First-principles data

## MoOCl₄ adsorbed on the bare (111) facet of Rh, molecularly adsorbed at 1.01 per nm²
rev-vdW-DF2 results
remark: the same calculation in r2SCAN+rVV10 missed its lab check; at best metastable, as a reacted form is lower in r2SCAN+rVV10
adsorption energy (negative if bound): -3.16 eV

## SiMe2(NMe2)2 adsorbed on Mo(110), with half a layer of O in threefold hollows (2×1), coverage 0.89 per nm², intact
r²SCAN+rVV10 results
remark: not checked against measurements
adsorption energy (negative if bound): -1.19 eV

## CoCp2 adsorbed on α-cristobalite SiO2(101) with 4.9 single silanols per nm², molecularly adsorbed at 0.61 per nm²
r²SCAN+rVV10 results
remark: this method missed its lab check
adsorption energy (negative if bound): -0.72 eV

## AlMe2(OiPr) adsorbed on fluorinated β-Ga2O3(010), with 2.9 terminal F and 8.7 bridging F per nm², molecularly adsorbed at 0.73 per nm²
ωB97M-V//r²SCAN+rVV10 results
remark: not checked against measurements; counts from the monomer, though the vapour can be largely dimers; the surface is metastable, as it has a lower form; at best metastable, as a reacted form is lower in r2SCAN+rVV10; a bond of the surface opens
adsorption energy (negative if bound): -3.30 eV

## CoCp(CO)2 adsorbed on fluorinated monoclinic HfO2(-111), with 18.3 F per nm², coverage 0.76 per nm², intact
ωB97M-V//r²SCAN+rVV10 results
remark: not checked against measurements; the surface is metastable, as it has a lower form; a bond of the surface opens
adsorption energy (negative if bound): -0.82 eV

## BEt3 adsorbed on hydroxylated α-Al2O3(0001), with 15.3 bridging OH per nm², coverage 0.73 per nm², intact
r²SCAN+rVV10 results
remark: not checked against measurements
adsorption energy (negative if bound): -0.75 eV

## HI adsorbed on Ir(111), with a quarter layer of O in fcc hollows (2×2), coverage 0.98 per nm², intact
r²SCAN+rVV10 results
remark: not checked against measurements; at best metastable, as a reacted form is lower in r2SCAN+rVV10
adsorption energy (negative if bound): -1.02 eV

## Al(Me-amd)(C₂H₅)₂ on the Al/Ni-terminated NiAl(110) surface, Me-amd: N,N'-dimethylacetamidinate
RPBE//rev-vdW-DF2 results
remark: the same calculation in rev-vdW-DF2 missed its lab check
adsorption energy (negative if bound): 0.50 eV
formation energy (against Al(s), CH4(g), NH3(g) and H2(g)): 8.06 eV

## Al(CH3CH(CH2)CH3)2(acac) adsorbed on Al-terminated θ-CuAl2(001), acac: acetylacetonate
rev-vdW-DF2 results
remark: this method missed its lab check
adsorption energy (negative if bound): -2.05 eV
formation energy (against Al(s), CH4(g), H2O(g) and H2(g)): 6.49 eV

## CF₄(ads) on bare monoclinic-phase ZrO₂(-111), molecularly adsorbed at 0.75 per nm²
ωB97M-V//r²SCAN+rVV10 results
remark: not checked against measurements
adsorption energy (negative if bound): -0.41 eV

## SiH3(NEt2) adsorbed on a free monolayer of MoS2, molecularly adsorbed at 0.72 per nm²
ωB97M-V//r²SCAN+rVV10 results
remark: not checked against measurements
adsorption energy (negative if bound): -0.63 eV

## SiMe3Cl adsorbed on amorphous Si3N4 with 4.3 NH2 and 4.3 NH per nm², molecularly adsorbed at 0.86 per nm²
RPA@PBEsol//r²SCAN+rVV10 results
remark: not checked against measurements; one small patch, and a learned potential made the glass; the surface is metastable, as it has a lower form
adsorption energy (negative if bound): -0.39 eV

## HNMe2 adsorbed on fluorinated rutile SnO2(110), with 4.7 terminal F and 4.7 bridging F per nm², molecularly adsorbed at 0.78 per nm²
RPBE-D3//r²SCAN+rVV10 results
remark: not checked against measurements; the gap nearly closes, so it's sensitive to the cell and method; depends on the slab's thickness
adsorption energy (negative if bound): -1.18 eV

## atomic oxygen adsorbate on unpassivated GaP(110), adsorbate loading of 0.80 per nm²
rev-vdW-DF2//r²SCAN+rVV10 results
remark: the same calculation in r2SCAN+rVV10 missed its lab check; a bond of the surface opens
adsorption energy (negative if bound): -4.94 eV
adsorption energy (against half a free O2 molecule): -1.86 eV

## COS on an unpassivated Ge(100) wafer surface, p(2×2) with buckled dimers, molecularly adsorbed at 0.78 per nm²
r²SCAN+rVV10 results
remark: this method missed its lab check
adsorption energy (negative if bound): -1.10 eV

## SiH4 adsorbed on Si(111), with one OH on each top Si atom, coverage 0.87 per nm², intact
HSE06-D3//r²SCAN+rVV10 results
remark: not checked against measurements; an idealized termination
adsorption energy (negative if bound): -0.24 eV

## Hf(OtBu)4 adsorbed on TiN(111), with a full layer of O in the places of the next N, and H on one O in three, molecularly adsorbed at 0.62 per nm²
rev-vdW-DF2 results
remark: not checked against measurements; an idealized termination; at best metastable, as a reacted form is lower in r2SCAN+rVV10
adsorption energy (negative if bound): -1.28 eV

## TiCl₄ on the hydroxylated (0001) surface of hexagonal La₂O₃ carrying 10.0 OH groups per nm², molecularly adsorbed at 0.83 per nm²
ωB97M-V//r²SCAN+rVV10 results
remark: not checked against measurements; one of several forms of this termination; the surface is metastable, as it has a lower form; a bond of the surface opens
adsorption energy (negative if bound): -3.67 eV

## CH₃N(CH₃)CH₂C(CH₃)O on the Ni/Si-terminated NiSi(010) surface (b < a < c setting)
rev-vdW-DF2 results
remark: this method missed its lab check
adsorption energy (negative if bound): -2.92 eV
formation energy (against CH4(g), H2O(g), NH3(g) and H2(g)): 2.50 eV

## atomic H adsorbed on fluorinated rutile GeO2(110), with 5.6 terminal F and 5.6 bridging F per nm², adsorbate loading of 0.93 per nm²
RPBE-D3//r²SCAN+rVV10 results
remark: not checked against measurements; a self-trapped state could be lower; the gap nearly closes, so it's sensitive to the cell and method; depends on the slab's thickness
adsorption energy (negative if bound): -2.32 eV
adsorption energy (against half a free H2 molecule): -0.03 eV

## atomic fluorine adsorbate on unpassivated IrO₂(110), adsorbate loading of 0.83 per nm²
r²SCAN+rVV10 results
remark: this method missed its lab check; the thin slab distorts
adsorption energy (negative if bound): -4.28 eV
adsorption energy (against half a free F2 molecule): -3.42 eV

## adsorbed CH₃CHCH₂ species on the N-terminated (10-11) facet of ε-phase TaN
optB88-vdW//rev-vdW-DF2 results
remark: the same calculation in rev-vdW-DF2 missed its lab check
adsorption energy (negative if bound): -2.04 eV
formation energy (against CH4(g) and H2(g)): 0.76 eV

## WF₆ adsorbed on the clean MgO(100) surface, molecularly adsorbed at 0.71 per nm²
RPBE-D3//r²SCAN+rVV10 results
remark: not checked against measurements; a bond of the surface opens
adsorption energy (negative if bound): -1.49 eV

## EtOH adsorbed on amorphous Si2N2O with 1.7 NH2, 3.4 OH and 3.4 NH per nm², coverage 0.85 per nm², intact
HSE06-D3//r²SCAN+rVV10 results
remark: not checked against measurements; one small patch, and a learned potential made the glass; the surface is metastable, as it has a lower form
adsorption energy (negative if bound): -0.93 eV

## B2H6 adsorbed on AlN(0001), with NH2 on three in four of the top Al atoms and NH3 on the rest, coverage 1.00 per nm², intact
RPBE-D3//r²SCAN+rVV10 results
remark: not checked against measurements; the slab has an unscreened polarization field
adsorption energy (negative if bound): -0.28 eV

## MeOH adsorbed on bare Cu2O(111), coverage 0.81 per nm², intact
ωB97M-V//r²SCAN+rVV10 results
adsorption energy (negative if bound): -1.42 eV

## Al(iPr-amd)(CH3)2 adsorbed on Cu(111), iPr-amd: N,N'-diisopropylacetamidinate
rev-vdW-DF2 results
remark: this method missed its lab check
adsorption energy (negative if bound): -0.94 eV
formation energy (against Al(s), CH4(g), NH3(g) and H2(g)): 5.74 eV

## surface-bound SiCl₂F₂ on silicon-terminated TaSi₂(10-12)
r²SCAN+rVV10//rev-vdW-DF2 results
remark: the same calculation in rev-vdW-DF2 missed its lab check
adsorption energy (negative if bound): -0.35 eV
formation energy (against HF(g), SiH4(g), HCl(g) and H2(g)): -4.77 eV

## atomic F adsorbed on a free sheet of graphene, adsorbate loading of 0.77 per nm²
rev-vdW-DF2//r²SCAN+rVV10 results
remark: not checked against measurements
adsorption energy (negative if bound): -1.88 eV
adsorption energy (against half a free F2 molecule): -0.70 eV

## NO/CoSi₂(111), clean surface, Si-Co-Si trilayer termination, molecularly adsorbed at 0.91 per nm²
r²SCAN+rVV10 results
remark: not checked against measurements
adsorption energy (negative if bound): -2.14 eV

## adsorbed atomic Cl on Al-terminated RuAl(100)
rev-vdW-DF2 results
remark: this method missed its lab check
adsorption energy (negative if bound): -4.21 eV
formation energy (against HCl(g) and H2(g)): -1.93 eV

## Ru(C2H5)Cp(CO)2 adsorbed on Ru(0001) precovered with 1.3 (Cp) per nm², 1.59 nm² cell
optB88-vdW//rev-vdW-DF2 results
remark: the same calculation in rev-vdW-DF2 missed its lab check on clean surfaces
adsorption energy (negative if bound): -2.70 eV
change in adsorption energy from the clean surface (positive if weaker): -0.06 eV